Q: What does GGA-PBE give for HfTiO4 (space group P4/nbm) (started as Pban) (remark: doubtful: it includes the strain energy of another functional's geometry)?
A: The energy relative to the P4/nbm structure is -0.010 meV/atom.

Task: estimate the PET-OMat-S (machine-learned potential) result for ZrTiS<sub>4</sub> (space group P2<sub>1</sub>2<sub>1</sub>2).
Answer: energy relative to the P4/nbm structure -113.7 meV/atom